Simulation summary

A15 Mo3Al (space group Pm-3n) by DFT (PBEsol) (remark: not checked against measurements) → product of bulk resistivity and electron mean free path, ρ₀λ, for constant mean free path 14.6 ×10⁻¹⁶ Ω m²
near-interfacial O_i defect in a SiO2/Si3N4 stack, 5.5 Å into the amorphous SiO2 from interface 1, bonded to 2 Si at charge 0, bonded to 2 Si at charge -2, Fermi level at the VBM of amorphous Si3N4, against O2 molecules by HISS (remark: one site in one model; not checked against measurements) → E_f (q = -1) 3.09 eV